Calculated properties

At the PET-MAD-S 1.6 (machine-learned potential) level, MgHfCu4 (No. 216) (remark: without LO-TO splitting) shows a highest optical phonon frequency at Γ of 320 cm^-1. At the PET-OMAD-S (machine-learned potential) level, CaCdZnS3 (No. 8) (remark: without LO-TO splitting) shows a highest optical phonon frequency at Γ of 309 cm^-1. According to HISS, ScNb2Si (P4/mmm) (remark: without LO-TO splitting) has a highest optical phonon frequency at Γ of 349 cm^-1. At the DFT-PBEsol level, Bi2CrAlO6 (No. 146) (lattice fixed to that of Bi2CrGaO6) (remark: without LO-TO splitting) shows a highest optical phonon frequency at Γ of 657 cm^-1. According to DFT-PBEsol, Rb2TeBr4I2 (No. 12) (lattice fixed to that of K2TeBr4I2) (remark: without LO-TO splitting) has a highest optical phonon frequency at Γ of 192 cm^-1. At the DFT (r2SCAN) level, CdScAsSe (No. 160) (remark: without LO-TO splitting) shows a highest optical phonon frequency at Γ of 265 cm^-1. At the PET-MAD-S 1.6 (machine-learned potential) level, LaPbSbO6 (No. 149) (remark: without LO-TO splitting) shows a highest optical phonon frequency at Γ of 656 cm^-1. At the DFT-PBEsol level, BaGaInS4 (No. 125) (remark: without LO-TO splitting) shows a highest optical phonon frequency at Γ of 363 cm^-1.